Simulation summary

* UCuPO [P4/nmm]: rVV10 magnetization M 0.50 μ_B/atom
* CsReCl6, (11-20) surface slab, about 14 Å thick (on the ordered crystal's own axes): r²SCAN magnetization M 0.25 μ_B/atom
* Ag2FeSnS4 [Pmn21]: PBEsol (remark: not the ground state) magnetization M 0.50 μ_B/atom
* TaFeGe (10-10) surface [P-62m], 21.4 Å film: r²SCAN magnetization M 0.71 μ_B/atom
* SrV3O8 (100) surface [C2/m], 8.6 Å film: SOGGA magnetization M 0.08 μ_B/atom
* MgNbCo2 (110) surface [P4/mmm], 6.4 Å film: HSE06 magnetization M 0.50 μ_B/atom
* RhNi3, (100) film, about 8 Å thick ({0001} on the underlying hexagonal axes), with Pd for the outermost Ni: MGGAC magnetization M 0.64 μ_B/atom
* Co5Pt4, (110) film, about 11 Å thick ({100} on the underlying cubic axes), with Fe for the outermost Co: HSE06 magnetization M 1.50 μ_B/atom
* TiIr2RhAl4 [R-3m]: HSE06 (remark: not the ground state) magnetization M 0.22 μ_B/atom
* HfU3N4 [Pm-3m]: PBEsol magnetization M 0.33 μ_B/atom
* WCo3 (100) surface [I4/mmm], 8.9 Å film: r²SCAN (remark: doubtful) magnetization M 0.68 μ_B/atom
* RaRhF6 (11-20) surface [R-3m], 7.6 Å film: r²SCAN magnetization M 0.12 μ_B/atom